Simulation summary

HgAg2Pd4 (space group Immm)
functional: DFT (r2SCAN)
mean nearest-neighbour (NN) distance of mercury for a coordination number of 12: 2.871 Å

Hg2AgPd4Ta2 (space group C2/m)
functional: DFT (PBEsol)
mean nearest-neighbour (NN) distance of mercury for a coordination number of 12: 2.934 Å
mean nearest-neighbour (NN) distance of silver for a coordination number of 12: 2.789 Å

Hg4Au3Mg2 (space group C2/m)
functional: DFT (PBEsol)
mean nearest-neighbour (NN) distance of mercury for a coordination number of 12: 3.035 Å

Hg2AgPd4 (space group Immm)
functional: DFT (r2SCAN)
mean nearest-neighbour (NN) distance of mercury for a coordination number of 12: 2.875 Å

Ga6HgCd2Hf3 (space group C2/m)
functional: DFT (r2SCAN)
mean nearest-neighbour (NN) distance of mercury for a coordination number of 12: 2.947 Å
mean nearest-neighbour (NN) distance of cadmium for a coordination number of 12: 2.939 Å